First-principles data

- B1 manganese(II) oxide: r2SCAN energy required to separate the solid into free neutral atoms 4.91 eV atom⁻¹ [measured: cohesive energy = 4.75 eV per atom (rock-salt)]
- hexagonal copper(II) sulfide: r2SCAN energy required to separate the solid into free neutral atoms 3.71 eV atom⁻¹ [measured: cohesive energy = 670.2 kJ/mol (298.15 K, atomisation enthalpy at 298 K)]
- tetragonal dimanganese boride, using the r²SCAN-relaxed structure: RPA energy required to separate the solid into free neutral atoms 3.80 eV atom⁻¹
- CsCl-type ScRu: r2SCAN energy required to separate the solid into free neutral atoms 5.71 eV atom⁻¹
- cubic silicon hexaboride: r2SCAN energy required to separate the solid into free neutral atoms 5.44 eV atom⁻¹
- cubic Li$_2$Pd$_3$B (P4$_3$32, No. 212): r2SCAN+rVV10 energy required to separate the solid into free neutral atoms 4.23 eV atom⁻¹
- monoclinic Ba$_3$V$_4$O$_{13}$ (C2/c, No. 15): r2SCAN energy required to separate the solid into free neutral atoms 6.04 eV atom⁻¹
- MnSn2 (I4/mcm): r2SCAN energy required to separate the solid into free neutral atoms 3.21 eV atom⁻¹